{"compound": "BaCuBi", "space_group": "P63/mmc", "system": "compare: mixture", "method": "BEEF-vdW", "formation energy calculated with the BEEF-vdW functional [eV atom⁻¹]": -0.587, "Bayesian error estimate for the energy of formation (BEEF-vdW) [eV atom⁻¹]": 0.130, "ensemble error estimate for the energy with respect to the mixture of competing phases [meV/atom]": 52, "fraction of ensemble samples in which its formation from the competing phases is energetically favourable [%]": 40}
{"compound": "BaMo2As2", "space_group": "No. 71", "system": "compare: mixture", "method": "BEEF-vdW", "formation energy calculated with the BEEF-vdW functional [eV atom⁻¹]": -0.488, "Bayesian error estimate for the energy of formation (BEEF-vdW) [eV atom⁻¹]": 0.117, "ensemble error estimate for the energy with respect to the mixture of competing phases [meV/atom]": 52, "fraction of ensemble samples in which its formation from the competing phases is energetically favourable [%]": 10}
{"compound": "Ba4Al5", "space_group": "No. 164", "system": "compare: structure", "method": "BEEF-vdW", "formation energy calculated with the BEEF-vdW functional [eV atom⁻¹]": -0.216, "Bayesian error estimate for the energy of formation (BEEF-vdW) [eV atom⁻¹]": 0.118, "σ(ΔE) relative to the lower-energy polymorph reported in its trial [meV/atom]": 8, "ensemble probability of being more stable than the lower-energy structure reported in its trial [%]": 0.0}
{"compound": "Au3VTe4", "space_group": "No. 215", "system": "compare: mixture", "method": "BEEF-vdW", "formation energy calculated with the BEEF-vdW functional [eV atom⁻¹]": -0.135, "Bayesian error estimate for the energy of formation (BEEF-vdW) [eV atom⁻¹]": 0.099, "ensemble error estimate for the energy with respect to the mixture of competing phases [meV/atom]": 55, "fraction of ensemble samples in which its formation from the competing phases is energetically favourable [%]": 31}